## (11-20) rhombohedral Y5N surface [R-3m], 5.2 Å thick
DFT (PBEsol) results
surface energy: 1.3 J/m²

## CdBr2, Zn-for-Cd substitution in a sheet, site fraction 1/12
SG4 results
ionization potential: 7.0 eV

## spinel Ni2GeO4, Nb-for-Ge substitution, site fraction 1/4
hybrid DFT (HSE06) results
calculated widest gap near the Fermi level: 3.307 eV
calculated gap between filled and empty levels: 0.211 eV
net spin moment of the cell: 15 μB
largest spin moment on one atom: 1.721 μB

## trigonal LaAl2Si2 [P-3m1]
hybrid DFT (HSE06) results
density of states within about 0.4 eV of the Fermi level: 0.284 states/eV per atom

## tetragonal Ta5Nb3C8 [P4/mmm], Pb-for-Ta substitution (site 2 of 2), site fraction 1/10
DFT (r2SCAN) results
substitution energy: 7.9 eV

## 1T-PtTe2, Cl-for-Te substitution, site fraction 1/18
DFT (r2SCAN) results
density of states within about 0.4 eV of the Fermi level: 0.378 states/eV per atom

## tetragonal HfTiTa2Ge2 [I4mm]
DFT (PBEsol) results
volume: 17 Å³ per atom

## ZrTiCu, (110) film, about 9 Å thick, with Ag for the outermost Cu
DFT (r2SCAN) results
remark: doubtful
work function: 4.0 eV

## monoclinic Ga4Al2P3As3 [Pm], neutral P-on-As antisite (site 2 of 3), 24-site supercell, all Δμ = 0 relative to the elemental phases
DFT (LDA) results
remark: doubtful: it includes the strain energy of another functional's geometry
formation energy: -0.2 eV

## In3PSb2 [P3m1], Se substituting for P (site 2 of 2), 1 in 6
MACE-MPA-0 (machine-learned potential) results
substitution energy: -0.6 eV

## (11-20) trigonal Ru5RhPt2 surface [P3m1], 6.8 Å thick
hybrid DFT (HSE06) results
remark: doubtful: it includes the strain energy of another functional's geometry
surface energy: 3.1 J/m²

## AgHg2GaS4 [I-42m]
DFT (r2SCAN) results
bulk modulus: 63 GPa

## cubic Cu7Ge [Fm-3m], Bi-for-Ge substitution, site fraction 1/4
hybrid DFT (HSE06) results
remark: doubtful
density of states within about 0.4 eV of the Fermi level: 0.233 states/eV per atom

## LaPtI [P-3m1]
rVV10 results
elastic constant C13: 22.88 GPa
elastic constant C33: 39.40 GPa
elastic constant C44: 11.80 GPa
Poisson's ratio (Hill average): 0.344

## cubic CuBC4N4 [P-43m], Cl-for-Cu substitution, site fraction 1/4
MGGAC results
calculated widest gap near the Fermi level: 2.411 eV
calculated gap between filled and empty levels: 2.411 eV

## cubic ZrAuIn [F-43m]
PET-MAD-S 1.6 (machine-learned potential) results
formation energy: -0.6 eV per atom

## ZrRuSb [F-43m]
r2SCAN+SOC results
density of states within about 0.4 eV of the Fermi level: 1.075 states/eV per atom

## YIn6, (100) film, about 10 Å thick, with Zn for the outermost In
DFT (r2SCAN) results
work function: 4.0 eV

## orthorhombic CaMg2MnSe4 [Fmmm], neutral missing Mg atom, 32-site supercell, all Δμ = 0 relative to the elemental phases
DFT (LDA) results
remark: doubtful: it includes the strain energy of another functional's geometry
formation energy: 2.8 eV

## L12 Ni3Sn [Pm-3m], Y substituting for Sn, 1 in 8
DFT (r2SCAN) results
lattice constant a: 3.704 Å
mean distance from the doped site to its 12 nearest neighbours: 2.679 Å
change in volume per atom: 1.325 %

## HfZrNbS6 [P312]
HSE06+D3(BJ) results
density of states within about 0.2 eV of the Fermi level: 0.392 states/eV per atom

## hexagonal Pd6CdGa [P-6m2]
hybrid DFT (HSE06) results
remark: doubtful: the cell and its end members may not have kept one structure
energy of mixing from Pd3Cd and Pd3Ga in the P63/mmc structure: 18.35 meV/atom

## monoclinic Rb2LaBiSe4 [P2/m], neutral Rb-on-La antisite, 32-atom supercell
hybrid DFT (HSE06) results
calculated widest gap near the Fermi level: 1.971 eV
calculated gap between filled and empty levels: 0.000 eV
largest spin moment on one atom: 0.125 μB

## (100) monoclinic PtCuAl4 surface [C2/m], 6.7 Å thick
r2SCAN+D3(BJ)-ATM results
work function: 4.3 eV

## ZrI3 [P63/mcm], Te substituting for I, 5.56% Te
HSE06+D3(BJ) results
calculated gap between filled and empty levels: 0.000 eV

## SrPd2As2P2 [Immm]
vdW-DF-C09 results
volume: 21 Å³ per atom

## (110) tetragonal ZrTiO4 surface [I4_1md], 7.1 Å thick
HSEsol results
electron affinity: 4.3 eV

## CaNbSi2O7 [C2], neutral O vacancy (site 1 of 4), 33-atom cell
r2SCAN+SOC results
density of states within about 0.4 eV of the Fermi level: 0.546 states/eV per atom

## InBi2Te4 [R-3m]
r2SCAN+D3(BJ) results
volume: 33 Å³ per atom

## V6IrGa [Pm-3], neutral Ga vacancy, 32-atom cell
PBEsol+DMFT results
largest lasting moment of a d shell in the paramagnet: 0.250 μB
largest instantaneous moment of a d shell: 1.911 μB

## (010) orthorhombic MgVO3 surface [Cmcm], 15.2 Å thick
HSE12s results
calculated band gap: 4.5 eV

## orthorhombic RuNiAl12 [Amm2], neutral missing Al atom (next to 10 Al and 1 Ru), 42-atom supercell
DFT (PBEsol) results
density of states within about 0.4 eV of the Fermi level: 0.369 states/eV per atom